Computed values

Formula  Space group  System  Method  Remark  Result
trilithium niobate  No. 13  positive charge carriers (holes)  r²SCAN + SOC  -  Seebeck coefficient α for a doping density of 1e+18/cm³ at 600 K 809 μV K⁻¹; Seebeck coefficient α for a doping density of 1e+19/cm³ at 600 K 610 μV K⁻¹; Seebeck coefficient α for a doping density of 1e+20/cm³ at 600 K 413 μV K⁻¹; Seebeck coefficient α for a doping density of 1e+21/cm³ at 600 K 220 μV K⁻¹
NiMg2O4  No. 74  -  r²SCAN+U  -  Mg-projected ⟨ωph⟩ 360 cm-1; Ni-projected ⟨ωph⟩ 355 cm-1; O-projected ⟨ωph⟩ 485 cm-1
IrBr3  C2/m  -  r²SCAN and r²SCAN+rVV10  -  ε_inf 5.46; lattice contribution to the static dielectric constant 0.40; refractive index n 2.34; Δn 0.404; electronic zero-frequency reflectivity R(0) 0.161; electronic polarizability 14.9 Å³ per formula unit
Rh2LaP2  No. 129  -  r2SCAN  -  transition temperature Tc calculated with μ* set to 0.10 2.2 K; transition temperature Tc calculated with μ* set to 0.16 0.59 K
Lu3Au3Sb4  I-43d  at 300 K  r2SCAN  -  κL 0.96 W m-1 K-1; phonon thermal conductivity of the isotopically pure crystal 1.0 W m-1 K-1; lattice thermal conductivity κL for 100 nm grains 0.70 W m-1 K-1; thermal diffusivity α (lattice only) 0.56 mm²/s; CV/V 1.72 MJ/(m³ K); heat-capacity-weighted anharmonic linewidth-to-frequency ratio in percent 1.9
Li6Sr3Nb2O11  Pmma  -  r2SCAN  -  rms displacement u_rms of Li along [100] at T = 298 K 0.130 Å; RMS atomic displacement (Li, b axis, 298 K) 0.099 Å; u_rms of Li along c at 298 K 0.108 Å; rms displacement u_rms of Sr along [100] at T = 298 K 0.076 Å; RMS atomic displacement (Sr, b axis, 298 K) 0.080 Å; u_rms of Sr along c at 298 K 0.075 Å
elemental phosphorus  No. 164  n-type conduction  HSE06 + SOC  -  maximum S²σ/τ at 300 K for abs(S) ≥ 100 μV/K 20 ×10¹⁰ W/(m K² s); maximum S²σ/τ at 600 K for abs(S) ≥ 100 μV/K 76 ×10¹⁰ W/(m K² s)
Sc2MnTeO8  No. 65  at a temperature of 600 K  r²SCAN+U  -  phonon frequency at 50% of cumulative κ_lat (grain size 100 nm) 121 cm-1; phonon frequency at 90% of cumulative κ_lat (grain size 100 nm) 366 cm-1
PaLaBa2O6  No. 14  -  r2SCAN  -  √⟨u²⟩ per Cartesian component for Ba at 298 K 0.096 Å; √⟨u²⟩ per Cartesian component for La at 298 K 0.073 Å; √⟨u²⟩ per Cartesian component for Pa at 298 K 0.062 Å; √⟨u²⟩ per Cartesian component for O at 298 K 0.115 Å
TiO7I2  No. 36  -  r²SCAN and r²SCAN+rVV10  -  refractive index for polarisation parallel to the a-axis 1.985; refractive index for polarisation parallel to the b-axis 2.127; refractive index nc (E ∥ c) 2.296
CoMgTeO6  No. 163  -  r²SCAN+U  -  √⟨u²⟩ per Cartesian component for Mg at 298 K 0.077 Å; √⟨u²⟩ per Cartesian component for Co at 298 K 0.057 Å; √⟨u²⟩ per Cartesian component for Te at 298 K 0.056 Å; √⟨u²⟩ per Cartesian component for O at 298 K 0.072 Å
PdBiSbO6  No. 149  at a temperature of 300 K  r2SCAN  -  phonon frequency at 50% of cumulative κ_lat (grain size 100 nm) 84 cm-1; phonon frequency at 90% of cumulative κ_lat (grain size 100 nm) 264 cm-1
CuRbO2  No. 63  -  r2SCAN  -  upper limit of the phonon spectrum 719 cm-1; maximum ωLO(Γ) 719 cm-1; first moment of the normalized phonon density of states 304 cm-1; first-moment Debye temperature 584 K; largest phonon DOS gap 103 cm-1; zero-point energy correction 56.6 meV per atom
Ruddlesden-Popper Ni2K3F7  -  -  r²SCAN+U  -  √⟨u²⟩ per Cartesian component for K at 0 K 0.059 Å; √⟨u²⟩ per Cartesian component for Ni at 0 K 0.039 Å; √⟨u²⟩ per Cartesian component for F at 0 K 0.066 Å
Nd(OH)2Cl  P21/m  -  HSE06  -  ε_inf 3.25; refractive index n 1.80; Δn 0.036; electronic zero-frequency reflectivity R(0) 0.082; electronic polarizability 7.80 Å³ per formula unit
AgP3Se6  No. 5  positive charge carriers (holes)  r²SCAN + SOC  The undoped crystal's own electrons and holes change the coefficient by 10 μV/K or more up to 10¹⁸ per cm³ at 900 K, and the second set's often at heavier doping and lower temperature too. Those values hang on the gap, and on giving electrons and holes the same relaxation time. r2SCAN usually makes a gap too narrow. HSE06 gives these bands a gap of 1.38 eV  Seebeck coefficient α for a doping density of 1e+18/cm³ at 900 K 574 μV K⁻¹; Seebeck coefficient α for a doping density of 1e+19/cm³ at 900 K 452 μV K⁻¹; Seebeck coefficient α for a doping density of 1e+20/cm³ at 900 K 264 μV K⁻¹; Seebeck coefficient α for a doping density of 1e+21/cm³ at 900 K 114 μV K⁻¹